Computed values

CeRuSn [C2/m], (010) surface, 9.5 Å film by GAM => work function 3.49 eV
ZrIn2 [I4_1/amd, tetragonal], (001) slab, 6.8 Å thick film by r²SCAN => work function 3.97 eV
BaAg3In [I4mm, tetragonal], (100) slab, 7.5 Å thick film by GGA-PBEsol => work function 3.61 eV
TiCu2Al [P6_3/mmc, hexagonal], (10-10) slab, 7.1 Å thick film by HSE => work function 3.85 eV
L10 FeNi [P4/mmm], (110) surface, 8.7 Å film by WC => work function 4.28 eV
ZrNiSi2 [Cmcm, orthorhombic], (001) slab, 9.6 Å thick film by HISS => work function 4.59 eV
HfZrCSi [P4/mmm, tetragonal], (110) slab, 12.5 Å thick film by GGA-PBEsol => work function 4.63 eV
YFeGe2 [R-3m, rhombohedral], (11-20) slab, 4.0 Å thick film by HSE (remark: not the ground state) => work function 3.98 eV
SrRuGa [P4/nmm, tetragonal], (101) slab, 15.1 Å thick film by MS1 => work function 3.67 eV
Ta3Mo4, (001) film, around 11 Å thick, {100} surface in the parent cubic setting, substitutional W on the outermost Mo sites by GGA-PBEsol => work function 4.31 eV
RhIn2 [Fm-3m, cubic], (111) slab, 7.2 Å thick film by HSE => work function 4.10 eV
delafossite AgAlO2 [R-3m, rhombohedral], (10-10) slab, 5.0 Å thick film by HSE (remark: doubtful) => work function 5.21 eV